The (11-20) surface of Pb3CdS2Se2 [R-3m] (10.4 Å film) was studied in HISS+SOC (remark: doubtful: it includes the strain energy of another functional's geometry), where its specific surface energy equals 0.28 J/m2. Within LDA, the (001) facet of Co-Ni compound CoNi₄ [#87] (film 3.5 angstroms in thickness) (remark: doubtful: it includes the strain energy of another functional's geometry) is found to have a specific surface energy of 3.18 J/m2. Within MEAM (force field), D024 Pt₃Ti(0001) surface (film 15.7 angstroms in thickness) is found to have a specific surface energy of 2.21 J/m2. Within PBEsol, the (001) surface of RuSbAs [P21/c] (11.4 Å film) is found to have a specific surface energy of 1.96 J/m2. Within HSE06, Zn₃MgSe₃Te(11-20) surface [#160] (film 4.1 angstroms in thickness) is found to have a specific surface energy of 0.26 J/m2. Within SevenNet-0 (machine-learned potential), the (010) facet of Ca-Pd-Au compound Ca₆PdAu₅ [#65] (film 15.1 angstroms in thickness) is found to have a specific surface energy of 0.40 J/m2. Within SevenNet-0 (machine-learned potential), the (0001) surface of CaMg3Cu3 [P63/m] (6.3 Å film) is found to have a specific surface energy of 0.69 J/m2. Within r²SCAN, the (11-20) surface of Ag3Cu2Al3 [R3m] (5.7 Å film) is found to have a specific surface energy of 1.09 J/m2. The (110) facet of Hf-Mn-Ir-Rh compound HfMnIrRh [#216] (film 6.6 angstroms in thickness) was studied in PBEsol, where its specific surface energy equals 2.14 J/m2. The (0001) facet of Ir (iridium) [#194] (film 4.4 angstroms in thickness) was studied in MEAM (force field), where its specific surface energy equals 2.79 J/m2. The (001) surface of TaNiB [Cmcm] (9.1 Å film) was studied in WC (remark: doubtful: it includes the strain energy of another functional's geometry), where its specific surface energy equals 3.43 J/m2. Within r²SCAN, the (11-20) facet of Ag₆TeO₆ (silver orthotellurate) [#148] (film 10.3 angstroms in thickness) (remark: doubtful: it includes the strain energy of another functional's geometry) is found to have a specific surface energy of 0.76 J/m2.